Simulation summary

formula & case & theory & remark & result \\
\hline
slab model of the orthorhombic Pca21 Hf0.5Zr0.5O2 (111) surface (free-standing, 8 cation layers) & c as the polar axis, Hf layers alternating with Zr layers, each surface carrying 4 adsorbed H2O per 45 Å² & r²SCAN+rVV10 & not checked against measurements & effective coordination number in cation layer 7 (counted from the polarization's positive face) 6.6; effective coordination number in cation layer 8 (counted from the polarization's positive face) 6.7 \\
slab model of the orthorhombic Pca21 HfO2 (101) surface (free-standing, 12 cation layers) & polar axis: c, adsorbates: none & r²SCAN+rVV10 & not checked against measurements; it may have no barrier to the lower form; only metastable & effective coordination number in cation layer 7 (counted from the polarization's positive face) 6.5; effective coordination number in cation layer 8 (counted from the polarization's positive face) 6.5; effective coordination number in cation layer 9 (counted from the polarization's positive face) 6.4; effective coordination number in cation layer 10 (counted from the polarization's positive face) 6.4; effective coordination number in cation layer 11 (counted from the polarization's positive face) 6.1; effective coordination number in cation layer 12 (counted from the polarization's positive face) 4.9 \\
slab model of the orthorhombic Pca21 ZrO2 (101) surface (free-standing, 7 cation layers) & polar axis: c, adsorbates: none & r²SCAN+rVV10 & not checked against measurements; it may have no barrier to the lower form; only metastable & effective coordination number in cation layer 7 (counted from the polarization's positive face) 4.8 \\
unsupported w-AlN(0001) film (P6_3mc, 7 cation layers) & adsorption of OH⁻ at the positive polar face and H⁺ at the opposite face, each at an areal density of 3 per 33 Å², 2×2 cell & r²SCAN+rVV10 & not checked against measurements & effective coordination number in cation layer 7 (counted from the polarization's positive face) 3.9 \\